Simulation summary

oxygen-vacancy–nitrogen complex near the interface of a-Al2O3-capped β-Ga2O3(-201), in the amorphous Al2O3, 0.7 Å away from interface 2 / DFT-HSE06 (remark: one site in one model; includes a wider rearrangement of the stack; an unsure charge correction; this method missed its lab check) / charge transition level (CTL) +5/+1 with the β-Ga2O3 VBM set to zero 1.91 eV / charge transition level (CTL) +5/0 with the β-Ga2O3 VBM set to zero 1.94 eV
H interstitial in the interfacial region of amorphous SiO2 on the (-201) surface of β-Ga2O3, 5.2 Å into the β-Ga2O3 from interface 1, bonded to 1 O at charge +1, bonded to 1 Ga at charge -1 / DFT-HSE06 (remark: one site in one model; a metastable level; the H stays a proton, with its electrons on the stack's own atoms; this method missed its lab check) / charge transition level (CTL) 0/-1 with the β-Ga2O3 VBM set to zero 3.13 eV / transition level below conduction band of β-Ga2O3 (0/-1) 1.06 eV / thermodynamic transition level ε(0/-1) relative to the valence band maximum of amorphous SiO2 3.96 eV / conduction band minimum of amorphous SiO2 minus the (0/-1) charge transition level 3.52 eV